{"compound": "trigonal TiVPb2S8", "space_group": "P-3m1, #164", "system": "on the lattice of TiVSn2S8", "method": "rVV10", "electronic density of states near the Fermi level (within about 0.4 eV) [states/eV per atom]": 0.436, "degree of spin polarisation around EF [%]": 43.97, "largest local spin magnetic moment μ_spin [μ_B]": 1.181}
{"compound": "trigonal In3Al5N7P", "space_group": "P3m1, #156", "method": "HSE06", "electronic density of states near the Fermi level (within about 0.4 eV) [states/eV per atom]": 0.091}
{"compound": "trigonal HfSnSe2Te2", "space_group": "P3m1, #156", "system": "at 1.5 GPa", "method": "HSE06+D3(BJ)", "electronic density of states near the Fermi level (within about 0.4 eV) [states/eV per atom]": 0.133}
{"compound": "trigonal ordered TiS0.5Se1.25Te0.25", "space_group": "P3m1, #156", "method": "MS1", "electronic density of states near the Fermi level (within about 0.4 eV) [states/eV per atom]": 0.318}